DFT results

| compound | system | method | largest paramagnetic-state d-shell local moment at long times [μ_B] | largest instantaneous d-shell magnetic moment [μ_B] |
|---|---|---|---|---|
| stannite Ag₂CoS₄Sn | -1.6% biaxial strain in the (100) plane | PBEsol+DMFT | 2.834 | 2.875 |